Task: estimate the r²SCAN result for W replacing Ru at the Σ9 (221) symmetric tilt boundary about [1-10] in CsCl-type RuAl (most favorable segregation site, 1 solute per 0.80 nm²).
Answer: nearest Ru neighbor distance of the W solute 2.49 Å, nearest Al neighbor distance of the W solute 2.64 Å, q_Bader of the W solute 0.00 e and Voronoi polyhedral volume of the W solute atom 14.8 Å3